Within PET-OMAD-S (machine-learned potential), tetragonal copper gallium iodide (CuGaI4) in I-4 (+2.25% (001) biaxial strain) is found to have an E_strain of 0.676 meV/atom and an average in-plane stress (tensile positive) of 0.128 GPa.